DFT results

Q: What does r2SCAN give for BRh6Ti2 in Fm-3m, #225?
A: The upper limit of the phonon spectrum is 676 cm^-1, the ⟨ω_ph⟩ is 229 cm^-1, the Debye temperature Θ_D based on the mean phonon frequency ⟨ω⟩ is 440 K, the largest phonon DOS gap is 356 cm^-1, the zero-point energy correction is 42.6 meV/atom and the specific heat at constant volume at 298 K is 0.274 kJ/(kg K).

Task: estimate the r2SCAN+U result for Fe11O12 in P-1.
Answer: upper limit of the phonon spectrum 578 cm^-1, maximum ω_LO(Γ) 570 cm^-1, ⟨ω_ph⟩ 300 cm^-1, Debye temperature Θ_D based on the mean phonon frequency ⟨ω⟩ 576 K, largest phonon DOS gap 0 cm^-1 and zero-point energy correction 55.8 meV/atom

Q: What does r2SCAN+U give for Ba2Fe3O8 in P-1?
A: The upper limit of the phonon spectrum is 706 cm^-1, the maximum ω_LO(Γ) is 701 cm^-1, the ⟨ω_ph⟩ is 330 cm^-1, the Debye temperature Θ_D based on the mean phonon frequency ⟨ω⟩ is 632 K, the largest phonon DOS gap is 0 cm^-1 and the zero-point energy correction is 61.3 meV/atom.

Q: What does r2SCAN give for KLaO3Pd in C2/m, #12?
A: The upper limit of the phonon spectrum is 689 cm^-1, the maximum ω_LO(Γ) is 689 cm^-1, the ⟨ω_ph⟩ is 256 cm^-1, the Debye temperature Θ_D based on the mean phonon frequency ⟨ω⟩ is 492 K, the largest phonon DOS gap is 42 cm^-1 and the zero-point energy correction is 47.7 meV/atom.